Computed values

trirutile-type MgBi2O6, Zn_Bi center, 1 in 8 / HSE06 (remark: doubtful: the cell isn't fully relaxed) / substitution energy 4.76 eV
Hf6MnSn2 intermetallic (P-62m, hexagonal), Ga_Sn center, 1 in 6 / LDA (remark: doubtful: it includes the strain energy of another functional's geometry) / substitution energy 0.01 eV
PtPd5 intermetallic (P-6m2, hexagonal), Fe_Pd center (site 2 of 3), 1 in 45 / r2SCAN (remark: doubtful) / substitution energy -1.67 eV
Ca2Pt7GaSi3 (I-4m2), As substituting for Si (5-fold site), 1 in 6 / PET-OMAD-S (machine-learned potential) / substitution energy 0.82 eV
ordered In0.5Al1.5BAs3 (P1, triclinic), Pb_Al center (site 2 of 3), 1 in 6 / HSE06 (remark: doubtful: it includes the strain energy of another functional's geometry) / substitution energy 2.68 eV
RhCoNi4Al6 (Pmm2), Zn substituting for Ni (site 4 of 4), 1 in 8 / BEEF-vdW (remark: doubtful: it includes the strain energy of another functional's geometry) / substitution energy 1.49 eV
Cd4Zn3S4Se3 (R3m), Br substituting for S (site 3 of 4), 1 in 12 / r²SCAN+rVV10 (remark: doubtful: it includes the strain energy of another functional's geometry) / substitution energy 1.25 eV
barium strontium niobium oxide (Ba3SrNb2O9) (P-3m1, trigonal), Sc_Ba center (12-fold site), 1 in 9 / WC (remark: doubtful: it includes the strain energy of another functional's geometry) / substitution energy 2.06 eV
yttrium germanide (Y5Ge6) (Cmmm, orthorhombic), Sn_Ge center (9-fold site), 1 in 18 / LDA (remark: doubtful: it includes the strain energy of another functional's geometry) / substitution energy 0.48 eV
TiWCoPt intermetallic (Pmmm, orthorhombic), Pb_Pt center, 1 in 8 / HSE06 / substitution energy 2.67 eV
Al6P2AsSb3 (P3m1), Sn substituting for Sb (site 1 of 3), 1 in 12 / AM05 (remark: doubtful: it includes the strain energy of another functional's geometry) / substitution energy 0.93 eV
Cd5Zn2Se3Te4 (P1, triclinic), Li_Cd center (site 5 of 5), 1 in 10 / r²SCAN+SOC (remark: doubtful: it includes the strain energy of another functional's geometry) / substitution energy -0.20 eV
sodium mercury lead antimonide (NaHgPbSb) (F-43m, cubic), Bi_Sb center, 1 in 8 / PBEsol / substitution energy -0.06 eV
ordered PbS0.5Se0.25Te0.25 (R-3m, rhombohedral), Bi_Pb center (next to 3 S and 3 Se), 1 in 16 / PBEsol / substitution energy 0.81 eV
ordered In0.25Ga0.75P0.75As0.25 (R3m, rhombohedral), Se_As center, 1 in 4 / mBEEF (remark: doubtful: it includes the strain energy of another functional's geometry) / substitution energy 0.39 eV
RbKPb2I6 (R3), S substituting for I (site 1 of 2), 1 in 18 / HSE06 / substitution energy 2.18 eV
Nb6RuIn intermetallic (Pm-3, cubic), Ir_Ru center, 1 in 4 / PET-OMat-S (machine-learned potential) / substitution energy -0.93 eV
gallium aluminum antimonide (Ga5Al2Sb7) (Cm, monoclinic), In_Ga center (site 5 of 5), 1 in 15 / TM (remark: doubtful: it includes the strain energy of another functional's geometry) / substitution energy 0.17 eV
In2Al4As3Sb3 (P3m1), Te substituting for Sb (site 3 of 3), 1 in 12 / HSE06 (remark: doubtful: it includes the strain energy of another functional's geometry) / substitution energy 0.32 eV
4Hb-TaS2 (P63/mmc), Br substituting for S (site 1 of 2), 1 in 24 / PET-OMat-S (machine-learned potential) (remark: doubtful: it includes the strain energy of another functional's geometry) / substitution energy 0.18 eV
beryllium zinc selenide (BeZn3Se4) (R3m, rhombohedral), Cl_Se center (site 4 of 4), 1 in 16 / r2SCAN / substitution energy 1.71 eV
scandium vanadium oxide (Sc2V2O7) (C2/m, monoclinic), Mn_Sc center, 1 in 6 / mBEEF (remark: doubtful: it includes the strain energy of another functional's geometry) / substitution energy 4.33 eV
rock salt SnTe (Fm-3m, cubic), Na_Sn center, 1 in 16 / TM (remark: doubtful: it includes the strain energy of another functional's geometry) / substitution energy -1.04 eV
rock-salt SnSe (Fm-3m), N substituting for Se, 1 in 16 / revTPSS (remark: doubtful: it includes the strain energy of another functional's geometry) / substitution energy 2.54 eV
TaIr intermetallic (Pmma, orthorhombic), Cu_Ta center (site 2 of 2), 1 in 12 / SG4 (remark: doubtful: it includes the strain energy of another functional's geometry) / substitution energy 1.18 eV
ordered W0.5Mo0.5Pd2 (P4/mmm, tetragonal), Ta_W center, 1 in 9 / PBEsol (remark: doubtful) / substitution energy -0.94 eV
FeCu2Al4 intermetallic (I4/mmm, tetragonal), Ga_Al center, 1 in 20 / PET-OMAD-S (machine-learned potential) / substitution energy 0.21 eV
InAl5P3Sb3 (P3m1, trigonal), Cd_In center, 1 in 4 / mBEEF (remark: doubtful: it includes the strain energy of another functional's geometry) / substitution energy -0.07 eV
Hf5AgSn3 (P63/mcm), Zr substituting for Hf (7-fold site), 1 in 20 / HSE06 / substitution energy -0.37 eV
Ga3PAsSb (Pmn21), Be substituting for Ga (next to 1 As, 2 P and 1 Sb), 1 in 12 / PET-MAD-S 1.6 (machine-learned potential) / substitution energy 0.37 eV
ordered Sb2Se1.5Te1.5 (Cm, monoclinic), I_Te center (site 2 of 3), 1 in 9 / HSE06+D3(BJ) (remark: doubtful: it includes the strain energy of another functional's geometry) / substitution energy 0.12 eV
calcium aluminum oxide (Ca2Al2O5) (Ima2, orthorhombic), Ag_Ca center, 1 in 8 / PBEsol+D3(BJ) (remark: doubtful: it includes the strain energy of another functional's geometry) / substitution energy 7.37 eV